tetragonal (P42/nmc) Hf0.5Zr0.5O2 with La on 6.25% of the cation sites, Al on 6.25% of the cation sites and compensating vacancies on 3.12% of the O sites, stress-free, one quasi-random Hf14Zr14La2Al2O62 cell; r²SCAN+rVV10 (remark: this method missed its lab check; the polar phase is strongly distorted; the tetragonal cell is distorted, and is tetragonal only on average); total energy relative to the ferroelectric orthorhombic phase (Pca21): -36.0 meV per formula unit
PtSi(011) (Si termination, axes b < a < c) with a CH₃C adlayer, simulation cell of 1.58 nm² in the surface plane; RPBE//rev-vdW-DF2 (remark: not checked against measurements; the surface itself rearranges); average formation energy per adsorbate at a coverage of 2.5 nm⁻², relative to gas-phase CH₄ and H₂: 3.01 eV; average formation energy per adsorbate at a coverage of 3.8 nm⁻², relative to gas-phase CH₄ and H₂: 3.02 eV; average formation energy per adsorbate at a coverage of 7.6 nm⁻², relative to gas-phase CH₄ and H₂: 3.24 eV; average formation energy per adsorbate at a coverage of 8.9 nm⁻², relative to gas-phase CH₄ and H₂: 3.47 eV
surface obtained by adding 3.4 HF units per nm² to clean Si(100) with p(2×2) dimer buckling, recoil ejection of SiF from the surface, SiF recoiling as a unit along the outward normal, bound to the surface by 3 Si–Si bonds, its Si initially 1.51 Å below the uppermost atom, 1.18 nm² supercell at 0 K; r²SCAN molecular dynamics (remark: not checked against measurements); outward translational energy of desorbed SiF (estimated, 8.667 eV recoil): 0.33 eV; outward translational energy of desorbed SiF (estimated, 9.253 eV recoil): 1.14 eV
threefold-coordinated Si atom bonded to two Si and one O, close to the SiO₂/Si(001) interface, 1.2 Å into the Si from interface 1, total charge 0, reaction: Si-H + HF → Si-F + H2; HSE06 (remark: one path at one site in one model; the reactants have a lower arrangement; not checked against measurements); forward activation energy: 1.03 eV; energy change of the reaction (products minus reactants): -1.31 eV
sp²-bonded amorphous phase of BN, one HF molecule, min.-energy site, 1 cell, d(center–nearest atom) = 2.66 Å in pristine glass, min. contact d(H···N) = 1.68 Å; rev-vdW-DF2 on r²SCAN+rVV10 geometries (remark: not checked against measurements; the glass is a bond-switching model; for the intact gas, which may also react with the glass); incorporation energy E_inc (free-gas reference, negative means bound): -0.61 eV
an adlayer of CoCp on Co/Si-terminated CoSi2(110), 1.21 nm² cell; optB88-vdW//rev-vdW-DF2 (remark: not checked against measurements; lies above a mixture of thinner and denser layers in rev-vdW-DF2); mean formation energy per adsorbate at 4.1 per nm², against Co(s), CH₄(g) and H₂(g): 5.37 eV
N on O's site in amorphous InGaZnO4 of low density (5.24 g/cm³), at an O site originally bonded to Ga at 1.84 Å, Ga at 1.84 Å, Zn at 2.04 Å; r2SCAN (remark: a learned potential made the glass; not checked against measurements, and a related check on crystals missed; a single hole may be bound too weakly; one site in one model); (+/0) charge transition level below the CBM: 0.90 eV; (0/−) charge transition level below the CBM: 0.20 eV; (+/0) charge transition level above the VBM: 0.45 eV; (0/−) charge transition level above the VBM: 1.15 eV
monoclinic (P21/c) ZrO2 with Y on 6.25% of the cation sites and Nb on 6.25% of the cation sites, stress-free, one quasi-random Zr28Y2Nb2O64 cell; r²SCAN+rVV10 (remark: not checked against measurements); mean high-frequency relative permittivity: 4.94
surface reaction RuH(PF₃)_ads → Ru(PF₃)_ads + H_ads on single-crystal Ru(0001); harmonic transition-state theory on r²SCAN+rVV10//rev-vdW-DF2 (remark: the same calculation in rev-vdW-DF2 missed its lab check on barriers; a bond is so stretched that an adsorbate may be little more than its pieces; a ligand is bound by another atom than usual); 200 °C forward rate constant, log10(k/s⁻¹): 11.3; 300 °C forward rate constant, log10(k/s⁻¹): 11.6; 400 °C forward rate constant, log10(k/s⁻¹): 11.8; log10 of the reverse rate constant in s⁻¹ at 300 °C, per site at unit coverages: 10.1
gas-phase dissociative ionization e⁻ + AlMe2(OPh) → AlMe(OPh) + CH3⁺ + 2 e⁻; r²SCAN-D4//ωB97X-D3(BJ) (remark: not checked against measurements); thermodynamic threshold energy at 0 K: 13.42 eV
amorphous SiO₂ with a surface fluorine density of 4.1 nm⁻², surface Si atom (bonded to F and 2 O, and to C of the adsorbate; 1.2 Å below the adsorbate-free surface's top heavy atom) beside reacted AlMe2Cl (split into CH3AlCl (on O) and CH3 (on Si)), at a coverage of 0.69/nm²; r²SCAN+rVV10 (remark: one small patch, and a learned potential made the glass; the surface is metastable, as it has a lower form; other products may be lower); silicon–fluorine bond length: 1.61 angstrom; smallest bonded Si–O distance: 1.62 angstrom; largest bond length d(Si–O): 1.63 angstrom; Si(surface)-C(adsorbate) bond distance: 1.82 angstrom
amorphous InGaZnO_x (In/Ga/Zn molar ratio 5/1/3), Zn atom (bonded to 4 O; 3.31 Å from the defect) at an O vacancy holding one H (charge -1; as H on metal; the missing O was bonded to 2 In, 1 Ga and 1 Zn; nearest metals Ga at 2.0 Å, In at 2.2 Å, In at 2.2 Å, Zn at 2.3 Å and In at 3.4 Å); HSE06 on r²SCAN geometries (remark: such values missed their lab check; a learned potential made the glass; it may ionize in a larger cell; metals trap two of the electrons, and in HSE06 such forms are almost never as stable as charge +1; the sign means little, as η is near 1); C_Q(⁶⁷Zn): -16.7 MHz
amorphous TiO2 with 4.1 OH per nm², reaction O-H* + MoO2Cl2 → O-MoO2Cl* + HCl at a full inhibitor layer of butanethiol (bound by BuSH + OH* → C4H9S* + H2O; 2.7 per nm²), 1.46 nm² cell; r²SCAN+rVV10 (remark: an unconfirmed saddle; one patch of a glass that a learned potential made); length of the reacting H–Cl bond in the transition-state structure: 1.42 angstrom; length of the reacting Mo–O bond in the transition-state structure: 2.19 angstrom; length of the reacting O–H bond in the transition-state structure: 1.42 angstrom; length of the reacting Mo–Cl bond in the transition-state structure: 3.22 angstrom
sapphire (aluminium oxide), Znᵢ center, in the most stable geometry along its diffusion pathway; r2SCAN (remark: a rival form or path lies close; not checked against measurements); relaxation volume of the defect with charge +2, electron chemical potential at the VBM: 12.9 Å³; Ω_rel for q = +2 with EF at the conduction-band minimum: 28.8 Å³
IrAl (Pm-3m), free-standing 1.91 nm thick (110) film, 9 atomic layers; PBEsol + non-self-consistent spin-orbit coupling on rescaled r²SCAN geometries; N(EF): 0.236 states/(eV atom)
Pca2₁ ZrO₂ with 6.25% Sc on cation sites, compensated by vacancies on 1.56% of O sites, (111) epitaxial film, -3% biaxial strain, alloy modeled by one Zr₃₀Sc₂O₆₃ SQS; r²SCAN+rVV10; average Bader charge of Sc: 2.11 e; average Bader charge of Zr: 2.68 e; average Bader charge of O: -1.34 e
amorphous indium-gallium oxide (3:1 In:Ga), In atom (bonded to 6 O; 3.47 Å from the defect) at interstitial H (charge +1; as a hydroxyl; nearest metals Ga at 2.4 Å, In at 2.5 Å, Ga at 2.5 Å, In at 2.5 Å and In at 2.6 Å); r2SCAN (remark: such values missed their lab check, which had only other elements; a learned potential made the glass; the structure isn't a minimum in HSE06); ¹¹⁵In C_Q: -155 MHz; ηQ: 0.43
hydroxylated monoclinic ZrO2(001), with 7.5 bridging OH per nm², reaction O-H* + Zr(NMe2)4 → O-Zr(NMe2)3* + HNMe2 (first ligand exchange), 1.07 nm² cell; ωB97M-V//r²SCAN+rVV10 (remark: r2SCAN+rVV10 missed its lab check on barriers; includes a rearrangement after desorption; no saddle was found; other bonds change too; the barrier from the intact adsorbed state is unknown); overall activation energy, largest rise from any state to a later one, with desorption included: 0.01 eV
YNiAl₂ (No. 63), after r2SCAN structural relaxation, unit cell with a < c < b; LAK + Boltzmann transport with a constant relaxation time (remark: the same calculation in r2SCAN missed its lab check on Hall coefficients for a constant mean free path; a component's sign depends on the scattering that is assumed; so anisotropic that a polycrystal's value can lie far from the mean); weak-field ordinary Hall coefficient at 295 K with the magnetic field along the a axis: 0.658 ×10⁻¹⁰ m³/C; low-field Hall coefficient R0 for H ∥ b at T = 295 K: 2.85 ×10⁻¹⁰ m³/C; initial slope dρ_H/dB of the ordinary Hall resistivity at 295 K for B ∥ c (negative if electron-like): 3.34 ×10⁻¹⁰ m³/C; low-field ordinary Hall constant at 295 K, averaged over field directions (positive if hole-like): 2.28 ×10⁻¹⁰ m³/C
P42/nmc-phase Hf₀.₅Zr₀.₅O₂ with 12.5% Al and 6.25% Ce cation substitution, compensated by vacancies on 3.12% of the O sites, cell and ions relaxed to zero stress, single Hf₁₃Zr₁₃Al₄Ce₂O₆₂ SQS cell; HSE06 on r²SCAN+rVV10 geometries (remark: not checked against measurements; the tetragonal cell is distorted, and is tetragonal only on average); theoretical bandgap (counting any defect levels): 3.89 eV
CO adsorbed on Ir(111) precovered with 9.7 O per nm², 1.03 nm² cell; rev-vdW-DF2 (remark: the layer rearranges into a higher form than its reference, and a lower one may exist; the search may have missed a lower arrangement of the layer); net QTAIM charge on the adsorbate: -0.04 e; ΔΦ (after minus before adsorption): 0.00 eV; highest harmonic vibrational frequency of the adsorbate: 2036 cm-1
Si DB backed by three O atoms near the Si₀.₇₅Ge₀.₂₅(110)/SiO₂ interface, Si₀.₇₅Ge₀.₂₅ strained to Si, 4.3 Å into the amorphous SiO2 from interface 2, total charge 0, reaction: Si• + H2O → Si-OH + H; r²SCAN+rVV10 (remark: one path at one site in one model; an end point may not be fully relaxed; not checked against measurements); forward activation energy: 0.13 eV; barrier height for the reverse reaction: 0.75 eV; energy change of the reaction (products minus reactants): -0.62 eV
model native oxide of Mo: a-MoO₃, 4.1 OH nm⁻², reaction [C6H6N]* + MoO2Cl2 → Cl* + [C6H6N]MoO2Cl at a full inhibitor layer of aniline (bound by aniline + OH* → C6H6N* + H2O; 2.7 per nm²), lateral cell area: 1.46 nm²; r²SCAN+rVV10 (remark: an unconfirmed saddle; one patch of a glass that a learned potential made); shorter active Mo-N distance in the transition state: 2.22 angstrom; longer of the two reacting Mo-N distances at the TS: 2.29 angstrom; shorter active Cl-Mo distance in the transition state: 2.41 angstrom; longer of the two reacting Cl-Mo distances at the TS: 3.06 angstrom
cubic aluminum arsenide, C(As)–V(As) center, minimum-energy configuration at every charge state; r2SCAN (remark: not checked against measurements); P_min (q = 0), lowest principal value of the elastic dipole tensor Pij (P > 0 for expansion): -22.4 eV; second-largest principal component of the elastic dipole tensor for charge state 0 (positive if the defect expands the lattice): -21.7 eV; maximum eigenvalue of the elastic dipole tensor Pij for q = 0 (positive = expansive): -12.1 eV
Pca2₁ Hf₀.₅Zr₀.₅O₂ with 6.25% La on cation sites, compensated by vacancies on 1.56% of O sites, uniform switching with polar-spacer interchange, (001) film, ε_biax = -3%, one quasirandom Hf₁₅Zr₁₅La₂O₆₃ cell; HSE06 on r²SCAN+rVV10 geometries (remark: not checked against measurements); barrier height for polarization switching: 60.9 meV per formula unit
a single Ru adatom on W(110) with Pt in a quarter of its top layer; PBEsol (remark: not checked against measurements; the added element's arrangement is assumed); lowest hopping diffusion barrier: 1.299 eV; surface exchange barrier: 1.038 eV
splitting of a free ScCl₂(NCO) molecule into neutral ScCl(NCO) and Cl fragments; ωB97M-V//ωB97X-D3(BJ) (remark: not checked against measurements); bond dissociation energy at 0 K: 5.19 eV
vacancy-compensated Sr-doped Hf₀.₅Zr₀.₅O₂ (monoclinic, P21/c) with 3.12% Sr on cation sites and 1.56% vacancies on O sites, film constrained in plane to the (001) net of the polar phase, biaxially strained by +2%, own lowest-energy orientation, alloy modeled by one Zr₁₆Hf₁₅SrO₆₃ SQS; r²SCAN+rVV10; mean Born dynamical charge of Sr: 2.67 e; mean Born dynamical charge of Hf: 5.16 e; mean Born dynamical charge of Zr: 5.23 e; mean Born dynamical charge of O: -2.60 e
gaseous Hf(NEtMe), name: (ethylmethylamido)hafnium; ωB97M-V//ωB97X-D3(BJ); energy change of the cation on relaxation from the neutral geometry: -0.15 eV
monoclinic hafnium dioxide, Ir(Hf) center, net spin moment: 1 μB for charge -2, 0 μB for charge -3; HISS (remark: one charge is never the lowest (negative U); such values missed their lab check); Eem^vert (e⁻ capture, initial q = -2): 0.43 eV; vertical photoionization energy for electron emission from charge state -3: 2.63 eV
Al₀.₈₃Sc₀.₁₇N with 16.7% cation-site Ga doping in the layered-hexagonal (h-BN-type) phase, layers held planar, cell and ions relaxed to zero stress, single Al₃₂Sc₈Ga₈N₄₈ SQS cell; HSE06 on r²SCAN+rVV10 geometries (remark: not checked against measurements); valence band top measured from that of the wurtzite phase, using anion alignment: 1.22 eV; conduction band edge position relative to the wurtzite conduction band edge, aligned at the anions: -0.14 eV
a-Ta₂O₅ slab with 4.7 surface OH per nm², reaction O-H* + Ru(EtCp)2 → O-Ru(EtCp)* + EtCpH (Ru(EtCp)2 = bis(ethylcyclopentadienyl)ruthenium) at a full inhibitor layer of aniline (bound by aniline + OH* → C6H6N* + H2O; 3.9 per nm²), less one molecule per cell,, surface cell area 1.27 nm², p = 10 Pa; transition-state theory on r²SCAN+rVV10 (remark: not checked against measurements; one patch of a glass that a learned potential made; the slab has a lower form; with estimated vibrations); Ea for desorption of the gaseous product (Arrhenius, 250 °C): 1.73 eV; log10(ν_des / s⁻¹) of the gaseous product at 250 °C: 19.6; base-10 logarithm of the product desorption rate constant in s⁻¹ at 250 °C: 2.9